Calculated properties

We ran HISS on Sc4BiTe3 (Pmm2) and found that its electronic density of states near the Fermi level (within about 0.4 eV) is 0.393 states/eV per atom.
We ran PET-MAD-S 1.6 (machine-learned potential) on Se-site As in Cd2 Se1 Te2 Zn1 (Cm) (1 in 6) and found that its substitution energy is 1.47 eV.
We ran MGGAC on a (001)-oriented surface of Ba1 Ni1 Sn1 (P2_13) (13.7 Å film) and found that its workfunction is 3.02 eV.
We ran SevenNet-l3i5 (machine-learned potential) on In1 Sr2 Zn6 (P-3m1) and found that its formation energy per atom is -0.24 eV per atom.
When a neutral N vacancy (site 2 of 4) in C1 Hf3 N4 Zr2 (R3m) (30-atom cell, from the pure elements) is calculated with r2SCAN+D3(BJ)-ATM, the ΔE_f is 3.62 eV.
When Li substituting for Au (next to 9 Au and 3 Cu) in Au5Cu (P-62m) (1 in 30) is calculated with DFT-PBEsol, the substitution energy is -1.16 eV.
We ran hybrid DFT (HSE06) on C-site N (site 2 of 4) in C7 Nb2 W5 (P-6m2) (14.3% N) and found that its electronic density of states near the Fermi level (within about 0.4 eV) is 0.225 states/eV per atom.
When the (10-11) surface of hcp Al (P63/mmc) (6.5 Å film) is calculated with DFT (r2SCAN), the electronic density of states near the Fermi level (within about 0.2 eV) is 0.412 states/eV per atom.
We ran rev-vdW-DF2 on Hf3ZrBi2P2 (P3m1) and found that its electronic density of states near the Fermi level (within about 0.4 eV) is 0.319 states/eV per atom.
When Ag8 As1 (I4/mmm) is calculated with hybrid DFT (HSE06), the electronic density of states near the Fermi level (within about 0.4 eV) is 0.249 states/eV per atom.
We ran PET-OMat-S+D3(BJ) (machine-learned potential) on Ga substituting for Sn (site 3 of 3) in Sn4S4Se3Te (Cm) (1 in 8) and found that its substitution energy is 0.31 eV.
We ran DFT-PBEsol on a film with its surfaces parallel to the (11-20) planes of Ag1 In1 Se2 (about 9 Å thick (on the ordered crystal's own axes), with S for the outermost Se) and found that its electron affinity χ is 4.87 eV.